Q: What does our DFT code (r²SCAN) give for WS₂:Nb (25% MoS₂, [Nb] = 10^20.5 cm⁻³, growth temperature 1100 °C, anion share 0.85)?
A: The log10 hole carrier concentration (cm-3) is 20.50, the E_A − E_V is 0.107 eV and the chemical potential excess over saturation is -0.285 eV.

Task: estimate the VASP (PBEsol) result for MoSe2, doped with 10^19.3 cm⁻³ Nb, grown at 1100 °C with anion share 1.
Answer: log10 hole carrier concentration (cm-3) 18.85, E_A − E_V 0.0840 eV, log10 dopant solubility [cm^-3] 20.87 and chemical potential excess over saturation -0.809 eV